crystal & symmetry & case & method & remark & electron effective mass [mₑ] \\
\hline
HfZrS2Se2 & P3m1 & +1.2% biaxial strain in the (0001) plane & LDA+SOC & doubtful: the gap is so narrow that the bands may be inverted & 0.50 \\